compound  symmetry  case  theory  remark  result
hexagonal intermetallic MnPd5  P-62m  +4.5% shear strain between [1-100] and [11-20]  DFT (r2SCAN)  not the ground state  magnetization M 0.94 μB/atom
cubic intermetallic CoCu4Sn  F-43m  -  MS1  not the ground state; doubtful: the cell isn't fully relaxed  density of states within about 0.2 eV of the Fermi energy 0.956 states/eV per atom; DOS spin polarization near EF -60.69 %; maximum site-projected spin moment 1.738 μ_B
Mn4ZnSSeTe3  Cm  -  MACE-MPA-0 (machine-learned potential)  not the ground state  bulk modulus K 42 GPa
cubic intermetallic LiAgZn2  Fm-3m  -  DFT (PBEsol)  -  intrinsic resistivity at 300 K 6.8 μΩ·cm
PbSnAs2  I-42d  on the lattice of CdSnAs2  hybrid DFT (HSE06)  -  calculated energy band gap 0.00 eV
tetragonal intermetallic Ba5Ga  P4/mmm  -  DFT (r2SCAN)  -  a 4.226 Å; lattice parameter c 18.39 Å; volumetric mass density 3.824 g/cm³; average nearest-neighbor distance 3.871 Å; mean Ga–neighbor distance (8 nearest neighbors) 3.516 Å
cubic lithium barium ruthenium oxide (LiBa2RuO6)  Fm-3m  -  SOGGA  -  lowest Γ-point phonon frequency excluding acoustic modes (imaginary reported as negative) 113.3 cm⁻¹
tetragonal vanadium gallium germanide (V4GaGe)  P4/mmm  -2% biaxial strain in the (001) plane  DFT (r2SCAN)  -  cell volume per atom 13.2 Å3/atom
orthorhombic hafnium molybdenum germanide (HfMoGe)  Pnma  -  vdW-DF3-opt2  -  density of states within about 0.4 eV of the Fermi energy 0.462 states/eV per atom
orthorhombic intermetallic TaNb2W2V  Cmmm  -  r²SCAN+SOC  -  calculated energy band gap 0.00 eV
cubic intermetallic Sc2RuAl  Fm-3m  on the lattice of Sc2RuCo  DFT (PBEsol)  -  density of states within about 0.2 eV of the Fermi energy 0.506 states/eV per atom; avg. Fermi velocity vF 4.792 10⁵ m/s; ħω_p (directional average) 4.614 eV; directionally averaged resistivity–mean free path product 11.48 10⁻¹⁶ Ω m²
tetragonal La2Mn2O3S2  I4/mmm  -  PET-OMat-S (machine-learned potential)  not the ground state; without LO-TO splitting  highest phonon wavenumber at q = 0 (without LO–TO splitting) 504 cm⁻¹